monoclinic MgNi7Al16O32 (space group No. 8)
functional: r2SCAN+U
magnetization M: 0.0 Bohr magnetons per atom

tetragonal CaNdNi4P4 (space group No. 123)
functional: r2SCAN meta-GGA
remark: 4f moments left out
magnetization M: 0.0 Bohr magnetons per atom

hexagonal LaRh3 (space group No. 194)
functional: r2SCAN meta-GGA
magnetization M: 0.0 Bohr magnetons per atom

Dy3Cu4Sn4 (space group Immm)
functional: r2SCAN meta-GGA
remark: 4f moments left out
magnetization M: 0.0 Bohr magnetons per atom